We ran HSE on Hg2SeTe (space group P3m1) (+2% uniaxial strain along [11-20]) (remark: doubtful: the gap is so narrow that the bands may be crossed or inverted) and found that its theoretical minimum direct energy gap is 0.065 eV.
We ran r²SCAN on Hf2ZrSnS8 (space group I-42m) and found that its theoretical minimum direct energy gap is 1.596 eV.
When Hf2Sn2S7Se (space group Cm) (+3% uniaxial strain along [001]) is calculated with HSE, the theoretical minimum direct energy gap is 0.776 eV.
When Bi2Te3 (space group C2/c) is calculated with HSEsol, the theoretical minimum direct energy gap is 0.720 eV. Experimentally, Bi2Te3 (R-3m) has a smallest direct gap of 0.18 eV.